Computed values

AuCrS₂ (R3̄m), (011̄5)-oriented surface, half a layer of Au termination above S; DFT (r2SCAN); computed gap at face 1.05 eV
Sr₃WN₄ (Pmn2₁), interstitial nitrogen (Nᵢ); hybrid DFT (HSE06); transition level above valence band (+1/0) 0.72 eV; transition level below conduction band (+1/0) 2.41 eV; transition level above valence band (0/-1) 1.94 eV; transition level below conduction band (0/-1) 1.19 eV
CuZn₃InS₅ (P1), nitrogen-on-sulfur substitution (N_S), Wyck. 1a, frac. coords. 0.37 0.41 0.8; DD-RSH-CAM (remark: further charges may be stable); transition level above valence band (0/-1) 1.46 eV; transition level below conduction band (0/-1) 1.43 eV
EuAl₂Ge₂ (P3̄m1), (0001)-oriented surface, half a layer of Eu termination above Ge; DFT (r2SCAN); tensile surface stress averaged over directions 0.5 N/m
SrIrSi (P4/nmm); r2SCAN+rVV10; volume 24.1 Å³ per atom
Ca₄GeN₄ (P2₁/c), hydrogen interstitial (Hᵢ); DD-RSH-CAM; transition level above valence band (+1/-1) 2.19 eV; transition level below conduction band (+1/-1) 0.71 eV
TmPtSi (Pnma), (101) surface, ending in Tm2PtSi over Pt; DFT (r2SCAN); surface energy 1.38 J/m²
La₃NbO₇ (Cmcm), (001)-oriented surface, 2 O termination above LaNb, from the bulk band edges; hybrid DFT (HSE06); electron affinity 2.38 eV